Simulation summary

Crystal & Symmetry & System & observed & Method & Result \\
\hline
Sb₈Te₉ & R3̄m & - & - & r2SCAN+rVV10 & crystal density 6.37 g/cc; decomposition energy (negative if stable) -2 meV per atom; atomisation energy per atom 2.76 eV/atom; electronic density of states at the Fermi level N(E_F) 0.01 per eV per atom \\
Ag₂GeTe₃ & Imm2 & - & Ag2GeTe3 (phase not stated): band gap = 0.25 eV (existence of the compound disputed) & HSE06 & calculated band gap 0.00 eV \\
La₂OsRuSi₂ & P4̄m2 & - & - & r2SCAN & formation energy -0.78 eV/atom \\
V2MoRe & Fm-3m & - & - & r2SCAN & crystal density 11.38 g/cc; atomisation energy per atom 5.95 eV/atom; electronic density of states at the Fermi level N(E_F) 0.46 per eV per atom \\
Pd2GaTe2 & P63/mmc & - & - & the learned potential PET-MAD, at its own relaxed structure and not DFT's & volume per atom (ML potential) 21.68 Å^3/atom; E_f (MLIP) -0.374 eV/atom; energy relative to competing phases (MLIP) 106 meV per atom \\
GeS₂Sn & P6₃mc & - & - & HSE06 & calculated band gap 0.78 eV \\
C₁₃N₂Rb₄ & P2/m & species: N2 Rb & - & r2SCAN+rVV10 & energy cost of N₂ loss 2.96 eV per molecule; first-step weight loss due to N₂ release 5.3 %; energy to give off solid Rb 0.24 eV per Rb atom; relative mass loss Δm/m_0 for the first Rb removal step 15.4 % \\
Bi₂ClHoO₄ & P4/mmm & - & - & PBE & formation energy -2.04 eV/atom \\
Cr₂O₆Ru & Cmmm & - & - & PBE & volume 10.0 Å^3/atom \\
Au₂S₄Si & P2/c & - & - & HSE06 & calculated E_g^dir 1.59 eV \\
BaCoF₆Rb & F4̄3m & - & - & r2SCAN+U & net spin moment 0.00 μB/atom \\
alpha-FeSO4 & Cmcm & - & ordered moment = 4.1 μB (orthorhombic, for Fe, 4.2 K) & r2SCAN+U & maximum local magnetic moment 3.46 Bohr magnetons; magnetization 0.00 T; energy of the lowest non-ferromagnetic order relative to the ferromagnetic state -5.9 meV per magnetic atom \\
CoOF & Cm & - & - & r2SCAN+U+rVV10 & volume 11.3 Å^3/atom \\
BePt₃Sc₃Si₂ & P6̄2m & - & - & r2SCAN & formation energy -1.16 eV/atom \\
I₂Na₂O₅Tl₁₀ & C2/m & - & - & r2SCAN+rVV10 & formation energy -0.80 eV/atom \\
As₂BeK₄ & R3̄m & - & - & r2SCAN+rVV10 & crystal density 2.22 g/cc; atomisation energy per atom 2.51 eV/atom \\